Simulation summary

With DFT-r2SCAN, we obtain for Ti$_{2}$NAs (space group P6$_{3}$/mmc) (with the lattice vectors of Ti$_{2}$NP) a ρ(300 K) of 22.3 μΩ·cm.
Calculations on SrTiSb (space group I4/mmm) (with the lattice vectors of SrScSb) with DFT-HSE06 yield a magnetic moment per atom of 0.67 μ_B/atom.
With DFT (LDA), we obtain for BiSbS2Br2 (space group P-1) a directionally averaged hole effective mass (harmonic mean) of 0.997 m_0, a G$_{VRH}$ of 15.55 GPa, an E$_{Hill}$ of 40.11 GPa, a highest Gamma-point phonon wavenumber of the calculated cell of 305.3 1/cm and a Voigt-Reuss-Hill Poisson ratio ν$_{VRH}$ of 0.290.
Calculations on CdHg$_{2}$ZnTe$_{4}$ (space group P$\bar{4}$m2) (under biaxial strain of +1% in the (110) plane) with DFT-HSE06 yield a cell volume per atom of 33.9 Å³ per atom.
With rev-vdW-DF2, we obtain for hafnium ditelluride (HfTe$_{2}$) (space group P6$_{3}$mc) (under biaxial strain of +2% in the (0001) plane) a density of states N(E) averaged over approximately E$_{F}$ ± 0.2 eV of 0.275 states/eV per atom, a strain energy per atom of 5.488 meV atom⁻¹ and an average in-plane stress (tensile positive) of 1.542 GPa.
With PBEsol+DMFT, we obtain for Rh$_{3}$NiGa$_{2}$ (space group P$\bar{3}$m1) a largest screened d-shell local moment in the paramagnetic phase of 0.575 μ_B, a maximum equal-time d-shell moment of 1.190 μ_B and a quasiparticle mass enhancement 1/Z of 1.819.
With DFT (LDA), we obtain for V$_{3}$S$_{3}$SeTe$_{2}$ (space group Cm) a magnetic moment per atom of 0.00 μ_B/atom.
Calculations on InAu2Sb (space group Pm) (-0.75% uniaxial strain along [010]) with DFT-HSE06 (remark: doubtful: it relaxed to a cell whose proportions differ from the given one's by over 8%) yield a cell volume per atom of 21.9 Å³ per atom.
Calculations on NaBSiS$_{4}$ (space group I$\bar{4}$) with DFT-PBEsol yield a compression modulus of 44 GPa.
With DFT-HSE06, we obtain for MgCdZn2Te2Se2 (space group C2) (remark: doubtful: it includes the strain energy of another functional's geometry) a mixing enthalpy with respect to I$\bar{4}$2m MgCdZn$_{2}$Te$_{4}$ and I$\bar{4}$2m MgCdZn$_{2}$Se$_{4}$ of 11.27 meV atom⁻¹.
With r²SCAN+D3(BJ), we obtain for SrMgAgSn$_{2}$ (space group I$\bar{4}$m2) a cell volume per atom of 26.0 Å³ per atom.
Calculations on Sc2AlN3 (space group P21/m) with DFT-PBEsol yield a theoretical E$_{g}$ of 0.31 eV.